Formula & Space group & System & Functional & a-axis length [angstrom] & c-axis lattice parameter [angstrom] & ρ [g/cm³] & avg. NN distance r$_{NN}$ [angstrom] & Shortest Zn nearest-neighbour distance [angstrom] & Distance from Zn to its farthest first-shell neighbor [angstrom] \\
\hline
Ti$_2$PdZn & P4/mmm & ε$_{biax}$ = -1% in the (001) plane & PBEsol & 3.157 & 6.038 & 7.381 & 2.691 & 2.686 & 3.157 \\